DFT results

interstitial Si near the interface of SiO2 on Si(001) (model 3), d = 1.0 Å from interface 1 into a-SiO₂, bonding: 3 O (q = +2), 1 H + 3 Si (q = 0); TASK (remark: one site in one model; one charge is only metastable; includes a wider rearrangement of the stack; the defect moves or rebonds away from this site; the same calculation in HSE06 missed its lab check); (+2/0) charge transition level above the Si VBM -1.39 eV; (+1/0) charge transition level above the Si VBM -1.65 eV